Simulation summary

Hf2TiCrN4 (Pmm2) (-1.6% biaxial strain in the (100) plane) was studied in PBEsol, where its unit-cell edge length a equals 3.117 Å, its unit-cell parameter b equals 4.324 Å, its c equals 5.980 Å, its crystal density equals 10.57 g/cm3, its average nearest-neighbor distance equals 2.117 Å and its minimum first-shell distance around N equals 2.063 Å.